[HSE06 ΔSCF on r2SCAN geometries] a-InGaZnO4 at a low density of 5.53 g/cm³, In atom (with a share of the trapped electrons; neighbours O at 2.13, 2.25, 2.29 and 2.64 Å; nearest metal In at 2.85 Å; 1.93 Å from the defect) at an O vacancy holding one H (charge -1; as H on metal; the missing O was bonded to 2 In and 1 Ga; nearest metals In at 1.9 Å, Ga at 1.9 Å, In at 2.1 Å, Zn at 3.9 Å and Zn at 3.9 Å) (remark: not checked against measurements; a learned potential made the glass; metals trap two of the electrons, and in HSE06 such forms are almost never as stable as charge +1; without the cell's charged background, about 0.2 eV higher per unit of positive charge): ΔEB(In 3d) with respect to the pristine-film In average = -0.16 eV